First-principles data

## BeS [P-3m1, no. 164], in the BeSe lattice
HSE06+D3(BJ) results
computed smallest valence-to-conduction band gap at the same k-point: 5.505 eV

## CaBiSe3 [C2/m, no. 12]
HSE06 hybrid DFT results
Ca-site bond length averaged over the 7 nearest neighbours: 3.189 Å

## ordered Zn0.25Cd0.75Te [P3m1, no. 156]
GGA-PBEsol results
second-order elastic constant C13: 28.23 GPa
second-order elastic constant C33: 78.32 GPa
second-order elastic constant C44: 12.72 GPa
isotropic Poisson ratio (VRH): 0.341
vL (polycrystal): 3.285 km/s
transverse acoustic velocity vT in polycrystalline form: 1.615 km/s

## LaPdAsF [P4/nmm]
PET-MAD-S 1.6 (machine-learned potential) results
remark: doubtful: it relaxed to a cell whose proportions differ from the given one's by over 8%
second-order elastic constant C44: 56.40 GPa
isotropic Poisson ratio (VRH): 0.324
vL (polycrystal): 4.356 km/s
transverse acoustic velocity vT in polycrystalline form: 2.223 km/s
Debye temperature (elastic): 282.6 K

## Sr2MgLi [P4mm, no. 99]
r2SCAN meta-GGA results
crystallographic density Dx: 2.290 g cm⁻³
mean distance to the closest neighbouring atom: 3.341 Å
unit cell dimension a: 4.056 Å
c: 9.103 Å
Li-site bond length averaged over the 4 nearest neighbours: 3.129 Å

## ZrFe4Pd [F-43m]
GGA-PBEsol results
second-order elastic constant C44: 110.3 GPa
largest on-site spin moment: 1.965 Bohr magnetons
isotropic Poisson ratio (VRH): 0.273
vL (polycrystal): 5.845 km/s
transverse acoustic velocity vT in polycrystalline form: 3.267 km/s
Debye temperature (elastic): 460.8 K

## SOI2 [P21/m, no. 11]
r²SCAN+D3(BJ) results
mean radius of the first coordination shell around the iodine site: 2.558 Å

## BeZn2S3 [Imm2, no. 44], 6 GPa
HSE06+BSE results
real part of the complex refractive index at 589 nm with excitonic effects: 2.606

## ordered K0.5Rb0.5MgAgTe2 [C222, no. 21]
GGA-PBEsol results
remark: doubtful
reciprocal of the direction-averaged inverse hole effective mass: 0.800 m_0

## TiNiCo5 [P4/mmm, no. 123]
r2SCAN meta-GGA results
remark: doubtful
DOS within ~0.2 eV of EF: 0.944 states/eV per atom
DOS spin polarization near EF: -78.59 %
largest on-site spin moment: 1.886 Bohr magnetons

## Pb3ZnSe4 [P4/mmm]
MS-B86bl results
remark: doubtful: the gap is so narrow that the bands may be crossed or inverted
computed bandgap energy: 0.07 eV

## BaGaSiF [P4/nmm, no. 129]
BLYP results
remark: doubtful: it includes the strain energy of another functional's geometry
formation energy per atom: -1.61 eV/atom

## ordered W0.5Mo0.5O2 [Cmmm, no. 65], -2.25% axial strain along [001] at fixed cross-section
GGA-PBEsol results
remark: doubtful
strain energy per atom: 8.779 meV/atom

## BaY4Ca [P4/mmm]
SCAN+rVV10 results
volume: 37.6 Å³ per atom

## ordered Sn0.4Si0.2Ge0.4 [R3m, no. 160], 6 GPa
PET-OMat-S (machine-learned potential) results
volume: 25.3 Å³ per atom

## ordered Hf0.5Ti1.5Zn [P4mm, no. 99]
OFR2 results
remark: doubtful: it includes the strain energy of another functional's geometry
formation energy per atom: -0.17 eV/atom